* pseudomorphic Al on clean W-terminated WC(0001): r2SCAN+rVV10 biaxial misfit strain (positive if stretched) (against its own fcc (111)) 3.1 %
* bixbyite In<sub>2</sub>O<sub>3</sub>, substitutional sodium impurity at the indium site, charge -1, spin 1/2, on the In site with 6 O at a mean 2.18 Å, about C1 symmetry, nucleus: In with 6 O at 2.15 to 2.22 Å, 4.54 Å from the atom with the most spin: r2SCAN on HSE06 geometries (remark: this charge is never the stable one) quadrupole coupling eQVzz/h of ¹¹⁵In 143 MHz, net spin on the atom (in its Voronoi cell) 0.000 electrons
* reaction TiF<sub>4</sub>(AsH<sub>3</sub>)(g) → TiF<sub>3</sub>(AsH<sub>3</sub>)(g) + F(g): r2SCAN-D4//ωB97X-D3(BJ) (remark: not checked against measurements) bond dissociation energy at 0 K 5.94 eV
* H-passivated Si<sub>0.5</sub>Ge<sub>0.5</sub>(100)-2×1 surface with one H atom per dimer atom, band of the Si-H stretch of SiH bonded to two Ge and Si (mixed with the Si-H stretch of SiH bonded to three Ge; 2 modes per cell) at the reacting site before the step Si-H* + Hf(NMe2)4 → Si-Hf(NMe2)3* + HNMe2, in-plane cell area of 1.2 nm²: DFT (PBEsol) (remark: not checked against measurements; one random arrangement of the alloy; rough, from few k-points) infrared intensity (per cell, summed over both in-plane directions) 58 km/mol